{"formula": "Fe3Mn", "sg": "P4/mmm, tetragonal", "xc": "r2SCAN", "net spin moment [μB per atom]": 1.9}
{"formula": "MgFe2MnN", "sg": "P4/mmm, tetragonal", "case": "under biaxial strain of -1% in the (001) plane", "xc": "sX-LDA", "net spin moment [μB per atom]": 2.0}
{"formula": "MoMnAs", "sg": "P4/nmm", "case": "+3% uniaxial strain along [100]", "xc": "optB86b-vdW", "net spin moment [μB per atom]": 0.0}
{"formula": "Ba3FeTa2O9", "sg": "P-3m1", "case": "-3% biaxial strain in the (0001) plane", "xc": "r2SCAN+rVV10", "net spin moment [μB per atom]": 0.3}
{"formula": "Pt2Ni3Co5", "sg": "Amm2, orthorhombic", "xc": "OFR2", "net spin moment [μB per atom]": 1.1}
{"formula": "vanadium(II) selenide (VSe)", "sg": "P63/mmc, hexagonal", "case": "+1.6% strain applied along the [1-100] axis", "xc": "r2SCAN", "remark": "not the ground state", "net spin moment [μB per atom]": 1.5}
{"formula": "Ti2Ru", "sg": "P-3m1", "xc": "r2SCAN", "net spin moment [μB per atom]": 0.4}
{"formula": "Ni5Cu", "sg": "P-6m2", "xc": "WC", "net spin moment [μB per atom]": 0.5}
{"formula": "Pd3MnFe4", "sg": "P4/mmm, tetragonal", "xc": "r2SCAN", "net spin moment [μB per atom]": 2.1}
{"formula": "SnReSe4", "sg": "C2/m", "xc": "LDA", "net spin moment [μB per atom]": 0.1}
{"formula": "Co8RhPt", "sg": "P4/m, tetragonal", "case": "under biaxial strain of +1% in the (001) plane", "xc": "PBEsol", "net spin moment [μB per atom]": 1.4}
{"formula": "V3TaTi2C4", "sg": "P-3m1, trigonal", "xc": "optB86b-vdW", "net spin moment [μB per atom]": 0.2}
{"formula": "AlCuCo", "sg": "Imma, orthorhombic", "xc": "r2SCAN", "net spin moment [μB per atom]": 0.4}
{"formula": "W2MoCrN4", "sg": "P-62m", "xc": "PBEsol", "net spin moment [μB per atom]": 0.0}
{"formula": "Ni2Co3Mn3", "sg": "Immm, orthorhombic", "case": "under biaxial strain of +2% in the (100) plane", "xc": "HSE12s", "net spin moment [μB per atom]": 2.3}
{"formula": "iron diboride (FeB2)", "sg": "P6/mmm, hexagonal", "case": "lattice fixed to that of AlB2", "xc": "r2SCAN", "net spin moment [μB per atom]": 1.1}
{"formula": "AlCr4CuSe8", "sg": "F-43m, cubic", "xc": "mBJ", "net spin moment [μB per atom]": 0.9}
{"formula": "V2NbSe4Te2", "sg": "P3m1, trigonal", "case": "in the ferromagnetic phase", "xc": "rev-vdW-DF2", "net spin moment [μB per atom]": 0.3}
{"formula": "Mn3BeTe4", "sg": "P-4m2, tetragonal", "xc": "HSE06", "remark": "not the ground state", "net spin moment [μB per atom]": 1.9}
{"formula": "Ni4CoFe2", "sg": "Imm2, orthorhombic", "xc": "HISS", "net spin moment [μB per atom]": 1.6}
{"formula": "Fe4Ni2GaSn", "sg": "P-4m2", "xc": "PBEsol", "net spin moment [μB per atom]": 1.2}
{"formula": "In2Cr2C", "sg": "P63/mmc, hexagonal", "xc": "PBEsol", "net spin moment [μB per atom]": 0.1}
{"formula": "β-cobalt metal", "case": "-2% strain applied along the [001] axis", "xc": "LDA", "net spin moment [μB per atom]": 1.5, "experiment": "unstrained Co (close-packed cubic, Fm-3m): saturation moment per atom 1.7 μB"}
{"formula": "V2MgO5", "sg": "Cmcm, orthorhombic", "case": "-1.2% strain applied along the [001] axis", "xc": "r2SCAN", "net spin moment [μB per atom]": 0.2}